First-principles data

| compound | system | method | remark | result |
|---|---|---|---|---|
| missing nitrogen atom near the interface of Al0.5Ga0.5N coherently grown on GaN(0001) | 1.6 Å into GaN from interface 1, Ga-polarity (0001) face of GaN touching Al0.5Ga0.5N, 4 bonds to Ga | r2SCAN | one site in one model; the same calculation in HSE06 missed its lab check | effective correlation energy U for defect charge q = +2 -0.02 eV; effective correlation energy U for defect charge q = +1 2.57 eV; effective correlation energy U for defect charge q = 0 0.16 eV |
| hydroxylated bixbyite In2O3(111) (3.4 bridging OH nm⁻²) | reaction O-InMe2* + O3 → O-InMe(OOOMe)* (oxidant's insertion; following O-H* + InMe3 → O-InMe2* + CH4; the grafted In is bonded to one O and one OH of the surface), surface supercell of 1.78 nm² | transition-state theory on rev-vdW-DF2//r2SCAN+rVV10 | not checked against measurements; a barrierless path may exist; one determinant describes ozone poorly; the saddle may be that of another motion; the surface has already gained unpaired spins | log₁₀ of the first-order rate constant for reaction from the adsorbed state, in s⁻¹, at 100 °C 11.0; log₁₀ of the first-order rate constant for reaction from the adsorbed state, in s⁻¹, at 200 °C 11.4; log₁₀ of the first-order rate constant for reaction from the adsorbed state, in s⁻¹, at 300 °C 11.6; log₁₀ of the first-order rate constant for reaction from the adsorbed state, in s⁻¹, at 400 °C 11.7 |
| Cl-Si(100)(2×1) with one Si-Cl bond on each dimer atom | one impact of a neutral 25 eV Cl atom, 0° incidence, line of flight 1.91 Å from Si located 1.2 Å under the top and 0.14 Å from Si located 2.5 Å under the top, surface temperature 0 K, depths relative to the host's highest atom, below positive | r2SCAN molecular dynamics | the slab is thin for this impact; one trajectory, not a mean | instantaneous depth of the bombarding particle 0.8 fs into the trajectory -4.55 Å; instantaneous depth of the bombarding particle 6.1 fs into the trajectory -3.92 Å; instantaneous depth of the bombarding particle 11.5 fs into the trajectory -3.29 Å; instantaneous depth of the bombarding particle 16.9 fs into the trajectory -2.66 Å; instantaneous depth of the bombarding particle 22.4 fs into the trajectory -2.03 Å; instantaneous depth of the bombarding particle 27.9 fs into the trajectory -1.40 Å |
| polar o-HfO2 co-doped on the cation sublattice with Al (3.12%) and P (3.12%) | σ = 0, single SQS configuration, Hf30AlPO64 | r2SCAN | a more distorted form of the stress-free polar phase is lower | mean strain-clamped static permittivity, electronic plus ionic 23.0; static dielectric tensor component ε11 at fixed strain, with 1 along the long axis a 19.1; εb at fixed strain (static) 24.4; static relative permittivity εr along the polar c-axis at constant strain 25.7 |
| an extra N atom in amorphous Ti35Si22N43 | in one cell, at the highest saddle of the easiest endless path, with nearby atoms Si 1.81, Ti 1.93, Ti 1.95, Si 1.98 Å away | r2SCAN | a learned potential made the glass; no mode is imaginary here, as the unstable one also moves the host | vibration frequency of the softest of the three nitrogen modes in a static host 45 cm^-1; second-highest of the three vibrational frequencies of N in the frozen host 556 cm^-1; N vib. freq. (highest of 3, fixed host) 690 cm^-1 |
| N2 on CH2CHCH2-precovered Ru(0001) (2.9 CH2CHCH2/nm²) | A = 1.02 nm² | rev-vdW-DF2 | - | shortest interfacial N–Ru bond, adsorbate N to surface Ru 1.94 Å; d(N–N) in the adsorbate 1.13 Å |
| α-cristobalite SiO2(101) with 4.9 single silanols per nm² after addition of 0.6 HF per nm² | recoil ejection of SiF from the surface, single trajectory, recoil energy 27.94 eV, whole SiF group kicked along the outward surface normal, 3 Si–O bonds to the surface, group's Si atom 3.13 Å below the topmost atom, 1.63 nm² cell, 0 K | r2SCAN molecular dynamics | - | magnetisation integrated within the SiF group's atomic spheres at t = 52.11 fs 0.01 μ_B; magnetisation integrated within the SiF group's atomic spheres at t = 64.11 fs 0.04 μ_B; magnetisation integrated within the SiF group's atomic spheres at t = 79.04 fs 0.04 μ_B; magnetisation integrated within the SiF group's atomic spheres at t = 93.93 fs 0.16 μ_B; magnetisation integrated within the SiF group's atomic spheres at t = 111.93 fs 0.21 μ_B |
| gaseous Se(tBu)2⁺ | doublet, cation of: bis(tert-butyl)selenium | ωB97X-D3(BJ) | - | Se(center)–C(ligand) distance 1.976 Å; θ_C-Se-C 113 ° |